Simulation summary

Within r2SCAN-L, tetragonal Ta₂CrIr in P4/mmm (-1.2% biaxial strain in the (001) plane) is found to have a density of states N(E) averaged over approximately EF ± 0.2 eV of 0.676 states/eV per atom, a mean Fermi velocity ⟨vF⟩ of 3.668 10⁵ m/s, a strain energy per atom of 3.263 meV atom⁻¹ and a mean in-plane stress (negative in compression) of -2.475 GPa.

orthorhombic HgGe₂Sn₂Te₅ in Imm2 was studied in DFT-PBEsol (remark: without LO-TO splitting), where its highest optical phonon frequency at Γ equals 135 1/cm.

Within optB88-vdW, cubic Ti₃Te in Pm3̄m (remark: doubtful) is found to have a mean Fermi velocity ⟨vF⟩ of 2.330 10⁵ m/s.

orthorhombic CoGe₄ in Ccce was studied in TM, where its density of states N(E) averaged over approximately EF ± 0.4 eV equals 0.315 states/eV per atom.

orthorhombic Au₂POF₅ in Imm2 (on the lattice of Ag2POF5) was studied in DFT-PBEsol, where its lowest optical-branch frequency at the BZ center (negative for an imaginary mode) equals -112.7 1/cm.

Within DFT-r2SCAN, rhombohedral BaAu₃ in R3̄m is found to have an ab-plane electron-phonon resistivity at 300 K of 18.31 μΩ cm, a phonon-limited electrical resistivity ρc at 300 K of 179.3 μΩ cm, a total EPC strength λ of 0.424 and a mean free path of electrons at 300 K of 8.969 nm.

tetragonal AgPbTeF in P4/nmm (at 1.5 GPa) was studied in DFT-r2SCAN, where its volume equals 22 Å^3/atom.

Within rVV10, orthorhombic IBr in Cmcm (remark: doubtful: it relaxed to a cell whose proportions differ from the given one's by over 8%) is found to have a lowest optical-branch frequency at the BZ center (negative for an imaginary mode) of 31.06 1/cm.

tetragonal KHI₂ in I4/mcm was studied in DFT (LDA), where its volume equals 30 Å^3/atom.

Within r2SCAN+SOC, tetragonal Ba₂Ag in I4/mcm (on the lattice of Ca2Ag) is found to have a density of states N(E) averaged over approximately EF ± 0.2 eV of 0.891 states/eV per atom.

CdHg2ZnTe4 in P-4m2 (+1% biaxial strain in the (110) plane) was studied in DFT-PBEsol, where its volume equals 33 Å^3/atom.

Within SevenNet-0+D3(BJ) (machine-learned potential), hexagonal GaBNAs in P6̄m2 (at 1 GPa) (remark: doubtful: it relaxed to a cell whose proportions differ from the given one's by over 8%) is found to have a volume of 15 Å^3/atom.

orthorhombic ZrTi₂C in Cmmm was studied in DFT-PBEsol, where its Voigt-Reuss-Hill Poisson ratio ν_VRH equals 0.285, its longitudinal acoustic velocity (polycrystalline average) equals 6.390 km s⁻¹, its transverse elastic wave velocity in the polycrystal equals 3.501 km s⁻¹ and its Debye temperature (elastic) equals 466.8 K.

Within AK13, orthorhombic MgPb₄S₅ in Immm is found to have a hole effective mass mh* harmonically averaged over directions of 0.311 m_e.

Within DFT (LDA), trigonal Cd₃Zn₅S₅Se₃ in P3m1 is found to have a formation enthalpy of -0.7 eV atom⁻¹.

Within DFT-PBEsol, trigonal AlB₂N₃ in P3m1 (+1% biaxial strain in the (11-20) plane) is found to have a lowest optical-branch frequency at the BZ center (negative for an imaginary mode) of 234.4 1/cm, a mean phonon thermal conductivity κph at a temperature of 300 K of 103.1 W m-1 K-1, a κ_lat ⊥ c at 300 K of 116.9 W m-1 K-1, a c-axis component of the lattice thermal conductivity tensor at 300 K of 75.47 W m-1 K-1 and an average lattice thermal conductivity of the isotopically pure crystal at 300 K of 109.7 W m-1 K-1.